crystal; space group; case; method; result
In2Al2P3As; P-4m2, No. 115; +1.5% [110] uniaxial strain; hybrid DFT (HSE06); volume 23.7 Å³ per atom
ZrNb2C2; R-3m, No. 166; with the lattice vectors of TaNb2C2; DFT (PBEsol); resistivity times mean free path, ρλ (along c) 27.46 10⁻¹⁶ Ω m²